{"compound": "LaV2O6(IO3)", "space_group": "Pbcm", "system": "F on O's site, site 4d at 0.48 1.0 0.25", "method": "r2SCAN with HSE06 band edges", "number of unpaired electrons (q = +1)": 0.00, "number of unpaired electrons (q = 0)": 1, "number of unpaired electrons (q = -1)": 0.00}
{"compound": "CuHgSeBr", "space_group": "Pmma", "system": "Cu on Hg's site, site 2f at 0.25 0.5 0.72", "method": "r2SCAN+rVV10 with HSE06 band edges", "number of unpaired electrons (q = 0)": 1, "number of unpaired electrons (q = -1)": 0.00}
{"compound": "orthorhombic SiSe2", "space_group": "Ibam", "system": "B on Si's site", "method": "r2SCAN+rVV10 with HSE06 band edges", "number of unpaired electrons (q = 0)": 1, "number of unpaired electrons (q = -1)": 0.00}
{"compound": "tetragonal C1 O5 Sr3", "space_group": "#140", "system": "Cl substituting for O (ClO), Wyckoff 16l, x/a = 0.12, y/b = 0.62, z/c = 0.33", "method": "r2SCAN with HSE06 band edges", "number of unpaired electrons (q = +1)": 0.00, "number of unpaired electrons (q = 0)": 1, "number of unpaired electrons (q = -1)": 0.00}
{"compound": "fergusonite LuNbO4", "space_group": "#15", "system": "F substituting for O (FO), Wyckoff position 8f (0.17, 0.29, 0.66)", "method": "r2SCAN with HSE06 band edges", "remark": "further charges may be stable", "number of unpaired electrons (q = +1)": 0.00, "number of unpaired electrons (q = 0)": 1}
{"compound": "monoclinic K1 Sb1", "space_group": "#14", "system": "N substituting for Sb (NSb), Wyck. 4e, frac. coords [0.32, 0.6, 0.29]", "method": "r2SCAN+rVV10 with HSE06 band edges", "number of unpaired electrons (q = +1)": 1, "number of unpaired electrons (q = 0)": 0.00, "number of unpaired electrons (q = -1)": 1}
{"compound": "orthorhombic Cd1 Li2 S4 Si1", "space_group": "#31", "system": "Ni substituting for Li (NiLi)", "method": "r2SCAN with HSE06 band edges", "remark": "further charges may be stable", "number of unpaired electrons (q = +2)": 3, "number of unpaired electrons (q = +1)": 2, "number of unpaired electrons (q = 0)": 1, "number of unpaired electrons (q = -1)": 0.00}
{"compound": "trigonal Ge1 In1 S3", "space_group": "#162", "system": "N substituting for S (NS)", "method": "r2SCAN+rVV10 with HSE06 band edges", "number of unpaired electrons (q = +1)": 0.00, "number of unpaired electrons (q = 0)": 1, "number of unpaired electrons (q = -1)": 0.00}
{"compound": "B-Nb2O5", "space_group": "#15", "system": "C substituting for Nb (CNb)", "method": "r2SCAN with HSE06 band edges", "number of unpaired electrons (q = +3)": 2, "number of unpaired electrons (q = -1)": 0.00}
{"compound": "tetragonal La2 O2 Te1", "space_group": "#139", "system": "missing Te atom (VTe)", "method": "r2SCAN with HSE06 band edges", "remark": "further charges may be stable", "number of unpaired electrons (q = +2)": 0.00, "number of unpaired electrons (q = +1)": 1, "number of unpaired electrons (q = 0)": 0.00}
{"compound": "bismuthinite (Bi2S3)", "system": "N substituting for S (NS), 4c site (0.21, 0.25, 0.31)", "method": "r2SCAN+rVV10 with HSE06 band edges", "number of unpaired electrons (q = +3)": 2, "number of unpaired electrons (q = +2)": 1, "number of unpaired electrons (q = +1)": 0.00, "number of unpaired electrons (q = -1)": 0.00}
{"compound": "WMoSe4", "space_group": "P-6m2", "system": "Mo vacancy", "method": "r2SCAN+rVV10 with HSE06 band edges", "number of unpaired electrons (q = 0)": 2, "number of unpaired electrons (q = -1)": 3, "number of unpaired electrons (q = -2)": 4, "number of unpaired electrons (q = -3)": 1}
{"compound": "cubic perovskite SrSiO3", "system": "C substituting for O (CO)", "method": "r2SCAN with HSE06 band edges", "remark": "further charges may be stable", "number of unpaired electrons (q = +4)": 0.00, "number of unpaired electrons (q = 0)": 2, "number of unpaired electrons (q = -1)": 1, "number of unpaired electrons (q = -2)": 0.00}
{"compound": "rhombohedral BaTiO3", "space_group": "#160", "system": "Ta substituting for Ti (TaTi)", "method": "r2SCAN with HSE06 band edges", "remark": "further charges may be stable", "number of unpaired electrons (q = +1)": 0.00, "number of unpaired electrons (q = 0)": 1}
{"compound": "triclinic Ge2 Mg1 O5", "space_group": "#2", "system": "antisite Mg on the Ge sublattice (MgGe), at (0, 0, 0.5) on the 1b Wyckoff position", "method": "r2SCAN with HSE06 band edges", "number of unpaired electrons (q = +1)": 1, "number of unpaired electrons (q = 0)": 0.00, "number of unpaired electrons (q = -1)": 1, "number of unpaired electrons (q = -2)": 0.00}
{"compound": "marcasite-type RuTe2", "space_group": "#58", "system": "F substituting for Te (FTe)", "method": "r2SCAN with HSE06 band edges", "number of unpaired electrons (q = +1)": 0.00, "number of unpaired electrons (q = 0)": 1, "number of unpaired electrons (q = -1)": 0.00}